DFT results

r²SCAN+rVV10 gives Al₂GeTe in I4̄2d, #122 a volume of 26.5 Å³/atom.
DFT-r2SCAN predicts that the Pt₂ZnAl (102) surface in P4/mmm, #123 has a workfunction of 4.95 eV.
r²SCANh predicts that Cu₂GeTeS₂ in Imm2, #44 has a calculated direct band gap of 1.15 eV, a calculated Eg^SOC of 0.94 eV, a mass per unit volume of 5.20 g/cm^3 and an E_compound − E_competing phases of 11 meV/atom.
r²SCANh gives MgAl₂GeN₄ in I4̄2m, #121 a magnetic moment per atom of 0.00 μ_B/atom.
DFT-r2SCAN gives Nd2Zn2Te in R-3m a mass per unit volume of 6.95 g/cm^3, an E_compound − E_competing phases of 1 meV/atom and a density of states at the Fermi energy of 0.81 per eV per atom.
HSE06, as a correction to r²SCAN+rVV10 predicts that the (010) surface of Tl2Cu2GeSe4 in Fmm2 (remark: about 1.1 eV more on a face of like energy) has an ionization potential from the HSE06 hybrid functional of 4.19 eV and a depth of the HSE06 conduction band edge below the vacuum level at the most stable surface of 3.45 eV.
the study of adsorption in HSE06 (starting from r²SCAN's structures) gives the BaMg₂O₃ (110) surface in Cmc2₁, #36 (remark: at this coverage) an adsorption energy E_ads of H at the HSE06 level of 0.309 eV.
r²SCAN+U gives Ca₄Fe₃CrO₁₀ in P2₁/c, #14 a mass per unit volume of 4.05 g/cm^3 and an E_compound − E_competing phases of 9 meV/atom.
DFT-r2SCAN predicts that the Zn₂SnSiN₄ (010) surface in Pc, #7 has a surface energy σ of 1.84 J/m².
DFT-HSE06 predicts that CaCu₃Sn₄O₁₂ in Im3̄, #204 has a calculated direct band gap of 3.24 eV, a mass per unit volume of 6.64 g/cm^3 and an E_compound − E_competing phases of 19 meV/atom.
r²SCAN+rVV10 gives Hg2NpO4 in P-1 an E_exf (no vdW term) of 21.3 meV/Å^2.
DFT-r2SCAN gives the Ti₂NbGa (001) surface in Cmcm, #63 (slab: large) an E_ads of OH (r2SCAN) of -2.734 eV.
DFT-r2SCAN predicts that Fe₄CoAl₂ in R3̄m, #166 (elements: metals) has an E_form of the lowest-energy stoichiometric antisite pair of -0.44 eV.
DFT-HSE06 predicts that Rh₂Zn₂B in Cmcm, #63 has a calculated bandgap energy of 0.00 eV.
DFT-r2SCAN predicts that the (221) surface of TiZn2Ga in P4/mmm has a workfunction of 4.26 eV.
DFT-r2SCAN gives Ti₅Nb in Cm, #8 a shear modulus G of 44 GPa and an elastic modulus (E) of 118 GPa.
DFT-r2SCAN gives AlF3 in Cmcm a mass per unit volume of 2.86 g/cm^3, an E_compound − E_competing phases of 8 meV/atom and an E_coh per atom of 5.42 eV per atom. Experiment gives AlF3 (R-3c) a density of 3.07 g/cm³ (288 to 298 K) and a cohesive energy of 2067.5 kJ/mol (298.15 K, enthalpy of atomisation at 298 K).
DFT-r2SCAN predicts that L21 ScPd₂In has a magnetic moment per atom of 0.00 μ_B/atom.
DFT-r2SCAN predicts that ScTiSn in P4/nmm, #129 has a bulk modulus K of 87 GPa.
BEEF-vdW gives Ba₆MgHf(BO₃)₆ in R3̄, #148 a volume of 14.3 Å³/atom.
DFT-r2SCAN gives the AgIn₂I₃ (011) surface in Pnma, #62 a surface energy σ of 0.11 J/m².
DFT-r2SCAN predicts that tetragonal inverse spinel magnesium orthostannate (element: O) has a surface oxygen vacancy formation energy of 3.25 eV.
r²SCAN+rVV10 gives Sr2CaTi3O9 in P4/mmm a DOS effective mass of electrons mde of 2.12 mₑ, a DOS effective mass md* for holes of 5.13 mₑ, a minimum energy separation to the next conduction band for states near the CBM of 0.00 eV, a minimum directional electron effective mass of 0.66 mₑ, an effective electron mass mn* in the direction of largest mass of 0.72 mₑ and a magnitude of the exchange splitting of the conduction band edge of 0.00 eV.
DFT-r2SCAN gives the (-111) surface of Sr8Cr7MoO32 in P1 (no spin) a surface energy σ of 0.37 J/m².